Simulation summary

[r2SCAN+rVV10] MgHgSe2 (Pmn21): rms displacement u_rms of Mg along [100] at T = 298 K = 0.133 Å, rms displacement of Mg along the b axis at 298 K = 0.139 Å, rms vibrational amplitude of magnesium in the c direction at 298 K = 0.137 Å, rms displacement u_rms of Hg along [100] at T = 298 K = 0.202 Å, rms displacement of Hg along the b axis at 298 K = 0.192 Å, rms vibrational amplitude of mercury in the c direction at 298 K = 0.202 Å
[r2SCAN+rVV10] Cu2HgSiTe2Se2 (Fmm2): rms displacement u_rms of Si along [100] at T = 298 K = 0.102 Å, rms displacement of Si along the b axis at 298 K = 0.097 Å, rms vibrational amplitude of silicon in the c direction at 298 K = 0.096 Å, rms displacement u_rms of Te along [100] at T = 298 K = 0.116 Å, rms displacement of Te along the b axis at 298 K = 0.104 Å, rms vibrational amplitude of tellurium in the c direction at 298 K = 0.107 Å
[r²SCAN] V2O5 (Cc, monoclinic): rms displacement u_rms of V along [100] at T = 298 K = 0.088 Å, rms displacement of V along the b axis at 298 K = 0.106 Å, rms vibrational amplitude of vanadium in the c direction at 298 K = 0.091 Å, rms displacement u_rms of O along [100] at T = 298 K = 0.125 Å, rms displacement of O along the b axis at 298 K = 0.125 Å, rms vibrational amplitude of oxygen in the c direction at 298 K = 0.126 Å
[r2SCAN+U] ScTi2O5 (Cc): rms displacement u_rms of O along [100] at T = 298 K = 0.074 Å, rms displacement of O along the b axis at 298 K = 0.070 Å, rms vibrational amplitude of oxygen in the c direction at 298 K = 0.078 Å
[r2SCAN+rVV10] Cu2ZnSnTe2Se2 (C2): rms displacement u_rms of Se along [100] at T = 298 K = 0.103 Å, rms displacement of Se along the b axis at 298 K = 0.106 Å, rms vibrational amplitude of selenium in the c direction at 298 K = 0.106 Å
[r2SCAN+rVV10] HgCu2GeTe2Se2 (C2, monoclinic): rms displacement u_rms of Se along [100] at T = 298 K = 0.105 Å, rms displacement of Se along the b axis at 298 K = 0.110 Å, rms vibrational amplitude of selenium in the c direction at 298 K = 0.109 Å
[r²SCAN] MoGdO4Cl (C2/m, monoclinic): rms displacement u_rms of Gd along [100] at T = 298 K = 0.084 Å, rms displacement of Gd along the b axis at 298 K = 0.089 Å, rms vibrational amplitude of gadolinium in the c direction at 298 K = 0.084 Å, rms displacement u_rms of Mo along [100] at T = 298 K = 0.080 Å, rms displacement of Mo along the b axis at 298 K = 0.098 Å, rms vibrational amplitude of molybdenum in the c direction at 298 K = 0.077 Å
[r²SCAN] Zn2P2S7 (C2, monoclinic): rms displacement u_rms of Zn along [100] at T = 298 K = 0.118 Å, rms displacement of Zn along the b axis at 298 K = 0.116 Å, rms vibrational amplitude of zinc in the c direction at 298 K = 0.118 Å, rms displacement u_rms of P along [100] at T = 298 K = 0.094 Å, rms displacement of P along the b axis at 298 K = 0.098 Å, rms vibrational amplitude of phosphorus in the c direction at 298 K = 0.092 Å
[r2SCAN+rVV10] SnHgCu2Te3Se (Cm, monoclinic): rms displacement u_rms of Cu along [100] at T = 298 K = 0.137 Å, rms displacement of Cu along the b axis at 298 K = 0.140 Å, rms vibrational amplitude of copper in the c direction at 298 K = 0.143 Å, rms displacement u_rms of Hg along [100] at T = 298 K = 0.166 Å, rms displacement of Hg along the b axis at 298 K = 0.156 Å, rms vibrational amplitude of mercury in the c direction at 298 K = 0.150 Å
[r²SCAN] Ta3P6TeO24 (R3): rms vibrational amplitude of oxygen in the c direction at 298 K = 0.131 Å, rms displacement of O perpendicular to c at 298 K = 0.127 Å
[r²SCAN] GaMnCuSe3 (Cm, monoclinic): rms displacement u_rms of Cu along [100] at T = 298 K = 0.144 Å, rms displacement of Cu along the b axis at 298 K = 0.133 Å, rms vibrational amplitude of copper in the c direction at 298 K = 0.142 Å, rms displacement u_rms of Mn along [100] at T = 298 K = 0.118 Å, rms displacement of Mn along the b axis at 298 K = 0.131 Å, rms vibrational amplitude of manganese in the c direction at 298 K = 0.118 Å
[r2SCAN+rVV10] VO2F (Pnma): rms displacement u_rms of F along [100] at T = 298 K = 0.096 Å, rms displacement of F along the b axis at 298 K = 0.131 Å, rms vibrational amplitude of fluorine in the c direction at 298 K = 0.133 Å
[r²SCAN] Eu(CH3ON)2(HCO2)3 (C2): rms displacement u_rms of O along [100] at T = 298 K = 0.146 Å, rms displacement of O along the b axis at 298 K = 0.166 Å, rms vibrational amplitude of oxygen in the c direction at 298 K = 0.150 Å
[r2SCAN+rVV10] TiC2N6H12F6 (C2/m, monoclinic): rms displacement u_rms of N along [100] at T = 298 K = 0.153 Å, rms displacement of N along the b axis at 298 K = 0.153 Å, rms vibrational amplitude of nitrogen in the c direction at 298 K = 0.206 Å, rms displacement u_rms of H along [100] at T = 298 K = 0.186 Å, rms displacement of H along the b axis at 298 K = 0.186 Å, rms vibrational amplitude of hydrogen in the c direction at 298 K = 0.248 Å
[r2SCAN+rVV10] WOF4 (I4, tetragonal): rms vibrational amplitude of tungsten in the c direction at 298 K = 0.073 Å, rms displacement of W perpendicular to c at 298 K = 0.110 Å, rms vibrational amplitude of oxygen in the c direction at 298 K = 0.077 Å, rms displacement of O perpendicular to c at 298 K = 0.145 Å, rms vibrational amplitude of fluorine in the c direction at 298 K = 0.134 Å, rms displacement of F perpendicular to c at 298 K = 0.142 Å
[r2SCAN+U] wolframite-type MnMoO4 (P2/c): rms displacement u_rms of O along [100] at T = 298 K = 0.085 Å, rms displacement of O along the b axis at 298 K = 0.087 Å, rms vibrational amplitude of oxygen in the c direction at 298 K = 0.083 Å
[r2SCAN+U] Cs3Mo4O16P3 (P1, triclinic): rms displacement u_rms of P along [100] at T = 298 K = 0.092 Å, rms displacement of P along the b axis at 298 K = 0.093 Å, rms vibrational amplitude of phosphorus in the c direction at 298 K = 0.094 Å, rms displacement u_rms of O along [100] at T = 298 K = 0.107 Å, rms displacement of O along the b axis at 298 K = 0.108 Å, rms vibrational amplitude of oxygen in the c direction at 298 K = 0.108 Å
[r²SCAN] MnZn2CuS4 (I-42m, tetragonal): rms vibrational amplitude of sulfur in the c direction at 298 K = 0.100 Å, rms displacement of S perpendicular to c at 298 K = 0.104 Å
[r²SCAN] PdAgBaF6 (P1, triclinic): rms displacement u_rms of Ag along [100] at T = 298 K = 0.226 Å, rms displacement of Ag along the b axis at 298 K = 0.142 Å, rms vibrational amplitude of silver in the c direction at 298 K = 0.146 Å, rms displacement u_rms of Ba along [100] at T = 298 K = 0.092 Å, rms displacement of Ba along the b axis at 298 K = 0.112 Å, rms vibrational amplitude of barium in the c direction at 298 K = 0.110 Å
[r²SCAN] Gd2W3O12 (Pbcn): rms displacement u_rms of Gd along [100] at T = 298 K = 0.114 Å, rms displacement of Gd along the b axis at 298 K = 0.106 Å, rms vibrational amplitude of gadolinium in the c direction at 298 K = 0.107 Å, rms displacement u_rms of W along [100] at T = 298 K = 0.122 Å, rms displacement of W along the b axis at 298 K = 0.121 Å, rms vibrational amplitude of tungsten in the c direction at 298 K = 0.118 Å
[r²SCAN] SnP2O7 (P2_1/c, monoclinic): rms displacement u_rms of O along [100] at T = 298 K = 0.101 Å, rms displacement of O along the b axis at 298 K = 0.099 Å, rms vibrational amplitude of oxygen in the c direction at 298 K = 0.101 Å
[r²SCAN] Cu2BaSiSeS3 (P1, triclinic): rms displacement u_rms of Ba along [100] at T = 298 K = 0.120 Å, rms displacement of Ba along the b axis at 298 K = 0.133 Å, rms vibrational amplitude of barium in the c direction at 298 K = 0.118 Å, rms displacement u_rms of Cu along [100] at T = 298 K = 0.158 Å, rms displacement of Cu along the b axis at 298 K = 0.124 Å, rms vibrational amplitude of copper in the c direction at 298 K = 0.172 Å
[r²SCAN] Cu4AgF7 (Imm2, orthorhombic): rms displacement u_rms of Ag along [100] at T = 298 K = 0.129 Å, rms displacement of Ag along the b axis at 298 K = 0.228 Å, rms vibrational amplitude of silver in the c direction at 298 K = 0.146 Å, rms displacement u_rms of Cu along [100] at T = 298 K = 0.115 Å, rms displacement of Cu along the b axis at 298 K = 0.107 Å, rms vibrational amplitude of copper in the c direction at 298 K = 0.123 Å
[r²SCAN] CuAlSe2 (R3m): rms vibrational amplitude of copper in the c direction at 298 K = 0.204 Å, rms displacement of Cu perpendicular to c at 298 K = 0.135 Å, rms vibrational amplitude of aluminum in the c direction at 298 K = 0.108 Å, rms displacement of Al perpendicular to c at 298 K = 0.103 Å, rms vibrational amplitude of selenium in the c direction at 298 K = 0.103 Å, rms displacement of Se perpendicular to c at 298 K = 0.107 Å
[r²SCAN] ordered Sr0.5Ca0.5N2 (C2, monoclinic): rms displacement u_rms of Sr along [100] at T = 298 K = 0.083 Å, rms displacement of Sr along the b axis at 298 K = 0.081 Å, rms vibrational amplitude of strontium in the c direction at 298 K = 0.086 Å, rms displacement u_rms of Ca along [100] at T = 298 K = 0.093 Å, rms displacement of Ca along the b axis at 298 K = 0.095 Å, rms vibrational amplitude of calcium in the c direction at 298 K = 0.088 Å
[r²SCAN] GaCuTeS (I2_12_12_1, orthorhombic): rms displacement u_rms of Cu along [100] at T = 298 K = 0.134 Å, rms displacement of Cu along the b axis at 298 K = 0.123 Å, rms vibrational amplitude of copper in the c direction at 298 K = 0.124 Å, rms displacement u_rms of Ga along [100] at T = 298 K = 0.100 Å, rms displacement of Ga along the b axis at 298 K = 0.102 Å, rms vibrational amplitude of gallium in the c direction at 298 K = 0.097 Å
[r²SCAN] ZnGa2Se3S (P1): rms displacement u_rms of Zn along [100] at T = 298 K = 0.109 Å, rms displacement of Zn along the b axis at 298 K = 0.108 Å, rms vibrational amplitude of zinc in the c direction at 298 K = 0.112 Å, rms displacement u_rms of Ga along [100] at T = 298 K = 0.100 Å, rms displacement of Ga along the b axis at 298 K = 0.101 Å, rms vibrational amplitude of gallium in the c direction at 298 K = 0.097 Å
[r2SCAN+U] V4CrCoO12 (P1, triclinic): rms displacement u_rms of V along [100] at T = 298 K = 0.083 Å, rms displacement of V along the b axis at 298 K = 0.091 Å, rms vibrational amplitude of vanadium in the c direction at 298 K = 0.090 Å, rms displacement u_rms of O along [100] at T = 298 K = 0.113 Å, rms displacement of O along the b axis at 298 K = 0.117 Å, rms vibrational amplitude of oxygen in the c direction at 298 K = 0.116 Å
[r²SCAN] α-quartz GeO2 (P3_121, trigonal): rms vibrational amplitude of germanium in the c direction at 298 K = 0.077 Å, rms displacement of Ge perpendicular to c at 298 K = 0.082 Å, rms vibrational amplitude of oxygen in the c direction at 298 K = 0.102 Å, rms displacement of O perpendicular to c at 298 K = 0.109 Å
[r²SCAN] double perovskite IrNd2LiO6: rms displacement u_rms of Ir along [100] at T = 298 K = 0.060 Å, rms displacement of Ir along the b axis at 298 K = 0.060 Å, rms vibrational amplitude of iridium in the c direction at 298 K = 0.059 Å, rms displacement u_rms of O along [100] at T = 298 K = 0.085 Å, rms displacement of O along the b axis at 298 K = 0.082 Å, rms vibrational amplitude of oxygen in the c direction at 298 K = 0.083 Å
[r2SCAN+rVV10] InCuSe2 (P-4m2, tetragonal): rms vibrational amplitude of copper in the c direction at 298 K = 0.155 Å, rms displacement of Cu perpendicular to c at 298 K = 0.138 Å, rms vibrational amplitude of indium in the c direction at 298 K = 0.118 Å, rms displacement of In perpendicular to c at 298 K = 0.113 Å, rms vibrational amplitude of selenium in the c direction at 298 K = 0.111 Å, rms displacement of Se perpendicular to c at 298 K = 0.111 Å
[r2SCAN+U+rVV10] PtMn3O8 (R-3m, rhombohedral): rms vibrational amplitude of manganese in the c direction at 298 K = 0.088 Å, rms displacement of Mn perpendicular to c at 298 K = 0.055 Å, rms vibrational amplitude of platinum in the c direction at 298 K = 0.080 Å, rms displacement of Pt perpendicular to c at 298 K = 0.050 Å, rms vibrational amplitude of oxygen in the c direction at 298 K = 0.088 Å, rms displacement of O perpendicular to c at 298 K = 0.070 Å